Calculated properties

cubic MgTe (space group F-43m), P replacing Mg (P_Mg), site fraction 1/16 | HSE06 | cell length a: 6.468 angstrom | average nearest-neighbor distance at the 4-coordinate dopant site: 2.857 angstrom | per-atom volume change ΔV/V_0: 0.202 %
monoclinic CdS2Zn (space group Cm) | r2SCAN | cell length a: 13.17 angstrom | lattice parameter b: 3.953 angstrom | length of lattice vector c: 6.944 angstrom
Pb6STe5 (space group P-3m1), Sb substituting for Pb (site 2 of 3), 1 in 24 | r2SCAN | cell length a: 4.555 angstrom | length of lattice vector c: 22.24 angstrom | average nearest-neighbor distance at the 6-coordinate dopant site: 3.125 angstrom | per-atom volume change ΔV/V_0: -0.274 %
hexagonal Ga3RhSn2Y3 (space group P-62m) | r2SCAN | cell length a: 7.233 angstrom | length of lattice vector c: 4.321 angstrom | mass density: 6.922 g cm⁻³ | mean nearest-neighbor separation: 2.780 angstrom | separation of the closest pair of atoms: 2.687 angstrom
monoclinic F2O4Pb2S (space group C2/c), Cl replacing F (Cl_F), site fraction 1/8 | HSE06 | cell length a: 14.72 angstrom | lattice parameter b: 4.593 angstrom | length of lattice vector c: 8.790 angstrom | average nearest-neighbor distance at the 4-coordinate dopant site: 2.881 angstrom | per-atom volume change ΔV/V_0: 6.827 %
orthorhombic N3Sc2Y (space group Cmcm) | HSE06 | cell length a: 11.43 angstrom | lattice parameter b: 6.567 angstrom | length of lattice vector c: 4.650 angstrom | mass density: 4.203 g cm⁻³ | mean nearest-neighbor separation: 2.154 angstrom | separation of the closest pair of atoms: 2.114 angstrom
cubic LiRhSnZr (space group F-43m), Co replacing Rh (Co_Rh), site fraction 1/8 | r2SCAN | cell length a: 6.421 angstrom | average nearest-neighbor distance at the 8-coordinate dopant site: 2.731 angstrom | per-atom volume change ΔV/V_0: -0.965 %
Ag3PO4 (space group P-1), Pb substituting for Ag (4-fold site), 1 in 12 | r2SCAN | cell length a: 4.945 angstrom | lattice parameter b: 5.593 angstrom | length of lattice vector c: 9.425 angstrom | average nearest-neighbor distance at the 4-coordinate dopant site: 2.542 angstrom | per-atom volume change ΔV/V_0: 1.857 %
tetragonal Al2MgPt9 (space group P4/mmm), Cd replacing Al (Cd_Al), site fraction 1/8 | r2SCAN | cell length a: 3.915 angstrom | length of lattice vector c: 11.73 angstrom | average nearest-neighbor distance at the 12-coordinate dopant site: 2.818 angstrom | per-atom volume change ΔV/V_0: 0.771 %
MoTe4W, isolated sheet | r2SCAN | cell length a: 3.562 angstrom | lattice parameter b: 6.170 angstrom | separation of the outermost nuclei along the surface normal: 3.584 angstrom
Nb4CuGaC2 (space group P-6m2) | PBEsol | cell length a: 3.125 angstrom | length of lattice vector c: 13.17 angstrom | mass density: 7.890 g cm⁻³ | mean nearest-neighbor separation: 2.313 angstrom | separation of the closest pair of atoms: 2.156 angstrom
monoclinic BiCd2SbSr (space group Cm) | r2SCAN | cell length a: 8.318 angstrom | lattice parameter b: 4.806 angstrom | length of lattice vector c: 7.941 angstrom | mass density: 6.728 g cm⁻³ | mean nearest-neighbor separation: 3.027 angstrom | Cd–neighbour distance averaged over the 4 closest atoms: 2.956 angstrom